Relaxed structures from a DFT study of one O atom on free-standing graphene with a six-atom hole (one ring)

They can include metastable forms, forms that only their symmetry keeps from distorting, and reference structures, such as a clean host or a free molecule. Many lattices were held, and may come from another functional. Learned potentials proposed many of the starting structures, and made any amorphous part.

A sheet (66 C and 1 O atoms, net moment 2 μB), relaxed in r2SCAN+rVV10:
67
Lattice="14.7365 0 0 -7.3683 12.7622 0 0 0 14" pbc="T T F"
C 3.675 0.697 0.016
C 6.135 0.695 0.017
C 8.585 0.695 0.019
C 11.044 0.695 0.021
C 2.522 1.446 0.015
C 4.909 1.407 0.016
C 7.357 1.404 0.017
C 9.807 1.409 0.018
C 12.208 1.444 0.02
C 2.449 2.818 0.015
C 4.905 2.822 0.015
C 7.358 2.823 0.015
C 9.811 2.823 0.017
C 12.264 2.816 0.018
C -0.01 2.908 0.016
C -1.234 3.532 0.016
C 1.214 3.532 0.016
C 3.682 3.532 0.015
C 6.134 3.531 0.015
C 8.582 3.532 0.016
C 11.034 3.535 0.017
C 6.133 4.945 0.015
C 8.585 4.946 0.015
C -1.234 4.957 0.017
C 1.219 4.958 0.017
C 3.678 4.951 0.016
C 11.042 4.952 0.016
C -2.466 5.661 0.017
C -0.007 5.662 0.017
C 2.451 5.661 0.017
C 4.903 5.653 0.016
C 7.359 5.652 0.016
C 9.816 5.657 0.016
C -2.462 7.077 0.018
C -0.003 7.083 0.019
C 2.452 7.076 0.019
C 4.903 7.071 0.019
C 7.359 7.07 0.018
C 9.818 7.072 0.017
C -3.69 7.782 0.018
C -1.231 7.788 0.019
C 1.222 7.786 0.02
C 3.678 7.781 0.02
C 6.132 7.773 0.019
C 8.587 7.774 0.018
C -3.684 9.2 0.019
C -1.227 9.203 0.02
C 1.227 9.207 0.022
C 3.684 9.204 0.023
C 6.132 9.201 0.022
C 8.579 9.198 0.02
C 7.363 9.835 0.023
C -4.918 9.913 0.019
C -2.46 9.911 0.019
C -0.005 9.913 0.021
C 2.449 9.912 0.023
C 4.902 9.898 0.024
C -4.847 11.285 0.018
C -2.456 11.324 0.019
C -0.005 11.333 0.02
C 2.454 11.335 0.023
C 4.94 11.35 0.027
C -3.693 12.032 0.018
C -1.231 12.039 0.019
C 1.218 12.042 0.02
C 3.664 12.044 0.024
O 6.02 11.973 0.032

A sheet (66 C and 1 O atoms), relaxed in r2SCAN+rVV10:
67
Lattice="14.7365 0 0 -7.3683 12.7622 0 0 0 14" pbc="T T F"
C 3.726 0.723 0.022
C 6.195 0.706 0.02
C 8.665 0.694 0.018
C 11.165 0.684 0.018
C 2.552 1.441 0.024
C 4.96 1.42 0.022
C 7.424 1.405 0.019
C 9.895 1.401 0.018
C 12.26 1.507 0.019
C 2.448 2.807 0.024
C 4.931 2.826 0.022
C 7.398 2.828 0.019
C 9.852 2.829 0.018
C -0.031 2.932 0.023
C 12.273 2.88 0.02
C 1.204 3.525 0.024
C 3.687 3.516 0.023
C 6.163 3.532 0.02
C 8.614 3.543 0.019
C -1.239 3.589 0.022
C 11.04 3.586 0.019
C 3.665 4.927 0.022
C 6.143 4.942 0.019
C -1.252 5.007 0.021
C 1.199 4.952 0.022
C 8.593 4.966 0.018
C 11.022 5.015 0.019
C 2.432 5.639 0.022
C 4.891 5.621 0.02
C -2.489 5.72 0.019
C -0.02 5.685 0.022
C 7.365 5.66 0.018
C 9.792 5.729 0.018
C 2.42 7.048 0.02
C 4.87 7.022 0.018
C -2.497 7.134 0.019
C -0.025 7.105 0.02
C 7.343 7.083 0.017
C 9.764 7.165 0.018
C 3.644 7.73 0.018
C 6.097 7.713 0.017
C -1.252 7.822 0.019
C 1.206 7.792 0.02
C -3.734 7.852 0.018
C 8.511 7.894 0.017
C 3.629 9.138 0.017
C 6.053 9.096 0.017
C -1.241 9.233 0.019
C 1.217 9.21 0.019
C -3.737 9.271 0.018
C 8.448 9.362 0.017
C 4.848 9.792 0.017
C -2.478 9.948 0.019
C 0.002 9.926 0.019
C 2.46 9.902 0.018
C -4.993 10.013 0.018
C 7.115 9.969 0.017
C 5.073 11.148 0.017
C 0.063 11.346 0.019
C 2.579 11.319 0.018
O 6.523 11.302 0.017
C -4.827 11.372 0.02
C -2.417 11.355 0.02
C 1.321 12.039 0.018
C 3.881 11.998 0.017
C -3.645 12.07 0.021
C -1.17 12.055 0.019
